{"formula": "antiperovskite Sc3InC", "xc": "DFT-r2SCAN", "states at the Fermi level [per eV per atom]": 0.068}
{"formula": "HfHTeBr", "sg": "R3m, #160", "xc": "DFT-r2SCAN", "r2SCAN gap without the coupling [eV]": 1.79}
{"formula": "C32H20CrF10O4P2", "sg": "P-1, #2", "xc": "r²SCAN+rVV10", "energy above hull [meV/atom]": 366, "cohesive energy [eV/atom]": 5.13, "density [g/cm³]": 1.70}
{"formula": "Sc2Fe3Cu", "sg": "P6_3/mmc, #194", "xc": "DFT-r2SCAN", "colour CIELAB (L*)": 78, "colour CIELAB (a*)": 2, "colour CIELAB (b*)": 0.00, "colour CIELAB (C*)": 2}
{"formula": "La4NiIn", "sg": "C2/c, #15", "xc": "DFT-r2SCAN", "quadrupole coupling size (In) [MHz]": 139, "highest NQR line (In) [MHz]": 21.8}
{"formula": "C5H12CuIN2S", "sg": "P-1", "xc": "r²SCAN+SOC", "valence spin splitting [meV]": 0.00, "valence spin splitting coefficient α [eV Å]": 0.00, "conduction spin splitting [meV]": 0.00, "conduction spin splitting coefficient α [eV Å]": 0.00}
{"formula": "MoCr4Ru", "sg": "F-43m", "xc": "DFT-r2SCAN", "colour CIELAB (L*)": 85, "colour CIELAB (a*)": 0.00, "colour CIELAB (b*)": 7, "colour CIELAB (C*)": 7}
{"formula": "Na2Sr3NpO6", "sg": "C2/m", "xc": "r²SCAN+U", "volume [Å³ per atom]": 15.6}
{"formula": "Ag5PdF8", "sg": "I-4, #82", "xc": "DFT-r2SCAN", "nearest neighbours (Pd–F) [Å]": 1.99, "nearest neighbours (Ag–F) [Å]": 2.20}
{"formula": "CsTmZnS3", "sg": "Cmcm", "xc": "r²SCAN+rVV10 shifted to the HSE06 gap", "refractive index at 589 nm (along a)": 2.27, "refractive index at 589 nm (along b)": 2.17, "refractive index at 589 nm (along c)": 2.29}
{"formula": "(C6H4O2)(C6I2F4)", "sg": "P-1, #2", "xc": "r²SCAN+rVV10", "electrons per atom (filled shells, I 5p)": 4.8, "band centre from the valence band top (filled shells, I 5p) [eV]": -1.69, "electrons per atom (filled shells, F 2p)": 5.2, "band centre from the valence band top (filled shells, F 2p) [eV]": -6.40}
{"formula": "CsCuCdS2", "sg": "Cmme, #67", "xc": "r²SCAN+SOC", "valence spin splitting [meV]": 0.00, "valence spin splitting coefficient α [eV Å]": 0.00, "conduction spin splitting [meV]": 0.00, "conduction spin splitting coefficient α [eV Å]": 0.00}